Computed values

r2SCAN+rVV10 predicts that the reaction O-[C3H9Si]* + HfCp2Cl2 → O-Hf(C5H5)2Cl* + [C3H9Si]Cl (HfCp2Cl2 = dichlorobis(cyclopentadienyl)hafnium) at a full inhibitor layer of (dimethylamino)trimethylsilane (bound by SiMe3(NMe2) + H* → SiC3H9* + C2H7N; 2.5 per nm²), less one molecule per cell, on non-crystalline HfO2 with 6.7 surface OH groups per square nanometer (1.19 nm² cell) (remark: one patch of a glass that a learned potential made) has a length of the reacting Si–Cl bond in the transition-state structure of 2.27 Å, a length of the reacting Hf–O bond in the transition-state structure of 2.17 Å, a length of the reacting Si–O bond in the transition-state structure of 2.14 Å and a length of the reacting Hf–Cl bond in the transition-state structure of 2.68 Å.
r2SCAN+rVV10 gives acetone adsorbed on dried amorphous SiO2, with strained, exposed Si and 1.4 free OH per nm² (coverage 0.69 per nm², intact) (remark: one small patch, and a learned potential made the glass; the surface is metastable, as it has a lower form; at best metastable, as a reacted form is lower in r2SCAN+rVV10) a min. d(O–Si), adsorbate O to surface Si of 1.82 Å, a largest change in C–O bond distance upon adsorption of 0.038 Å and a largest C-C bond length change upon adsorption of -0.035 Å.